DFT results

reactant complex of the gas-phase oxygen transfer Ni(CO)3 + N2O → NiO(CO)3 + N2, total electron spin 0 / r2SCAN-D4//ωB97X-D3(BJ) (remark: not checked against measurements) / 298 K enthalpy referenced to the isolated reactants: -37.0 kJ mol⁻¹
the gas-phase dissociative electron attachment e⁻ + GaH2(OH2) → GaH(OH2) + H⁻ / CCSD(T)//ωB97X-D3(BJ) (remark: not checked against measurements) / E_th (thermochemical, 0 K): 1.05 eV